1. (001) face of monoclinic HfO2, reconstructed while bare and then modified by replacing O with 2 F at 11.4 per nm², recoil ejection of HfF4 from the surface, HfF4 (bridging ligands included) given a 19.1 eV kick normal to and out of the surface, 2 Hf-O, 1 Hf-F and 4 F-Hf bonds to the surface, Hf lying 1.22 Å below the top atom, 1.06 nm² lateral cell, 0 K, one MD run: r²SCAN molecular dynamics (remark: may be off, as the trajectory didn't conserve energy well) rise of the HfF4 (at 14.78 fs) 0.55 Å, rise of the HfF4 (at 29.65 fs) 1.04 Å, rise of the HfF4 (at 47.9 fs) 1.57 Å, rise of the HfF4 (at 64.85 fs) 2.01 Å, rise of the HfF4 (at 85.54 fs) 2.51 Å, rise of the HfF4 (at 108.88 fs) 3.02 Å